Calculated properties

- β-Si3N4(0001) with 6.0 NH2 and 6.0 NH per nm², etch step (*N)2(*NH)SiF + HF(g) + H2O(g) → (*N)2SiF2···*NH2 + H2O(g) (HF adding across the Si-N back bond (to *NH), with H2O as the proton's relay; biaxially strained by -2%), 1.44 nm² cell: rev-vdW-DF2//r2SCAN+rVV10 (remark: not checked against measurements) ΔE_ads of the co-adsorbed reactant pair (negative if favorable) -1.28 eV
- (101) face of α-cristobalite (SiO2) bearing 4.9 single silanols (≡Si–OH) per square nanometre, reaction O-H* + Si2Cl6 + H2O → O-Si(SiCl3)Cl2* + HCl + H2O (first ligand exchange; SiCl3 = trichlorosilyl), cell area 1.63 nm²: RPBE//r2SCAN+rVV10 (remark: not checked against measurements) pre-reaction co-adsorption energy of both molecules, negative if bound 0.14 eV, reaction energy after byproduct desorption, relative to the separated reactants 0.03 eV, ΔE from infinitely separated reactants to infinitely separated products for the best of the sites tested 0.13 eV, energy change on going from infinitely separated reactants to surface-bound products, before any desorb -0.29 eV, desorption energy of both products into the gas phase 0.33 eV